{"compound": "PbH3BrClF", "space_group": "Pnma, no. 62", "system": "external pressure of 4 GPa", "method": "rVV10", "lowest Γ-point phonon frequency excluding acoustic modes (imaginary reported as negative) [1/cm]": 24.35}
{"compound": "Sc2Pd2Ge3", "space_group": "Cmcm, no. 63", "method": "HSE06", "remark": "doubtful: it includes the strain energy of another functional's geometry", "formation energy per atom [eV/atom]": -0.86}